Computed values

PBEsol on HSE06 geometries gives the F_O-N_O associate in α-alumina (R3̄c) (-1 charge state, S = 1/2, symmetry close to C1) (remark: this charge is never the stable one) a net unpaired spin on all aluminum atoms combined of 0.48 electrons, a net unpaired spin on all fluorine atoms combined of 0.12 electrons, a net unpaired spin on all nitrogen atoms combined of 0.02 electrons and a net unpaired spin on all oxygen atoms combined of 0.39 electrons.